Calculated properties

When Al2CS in I-42d is calculated with MACE-MPA-0 (machine-learned potential), the volume is 15 Å³ per atom.